We ran LAK on r2SCAN geometries on an In atom (neighbours O at 2.00, 2.05 and 2.23 Å; nearest metal In at 3.07 Å; 2.52 Å from the defect) with the most spin in its sphere at an O vacancy holding one H (charge 0; as H on metal; the missing O was bonded to 1 In and 3 Zn; nearest metals Zn at 1.9 Å, Zn at 2.1 Å, Zn at 2.3 Å, In at 2.5 Å and Ga at 3.7 Å) in amorphous phase of InGaZnO4 (270 K/ps quench) (remark: a learned potential made the glass; the structure isn't a minimum in HSE06; this form is never the stable one in HSE06) and found that its s-orbital spin population in the atom's PAW sphere is 0.178 electrons, its p spin population ρ_p inside the atom's PAW sphere is 0.109 electrons and its n_d↑ − n_d↓ in the atom's PAW sphere is -0.008 electrons.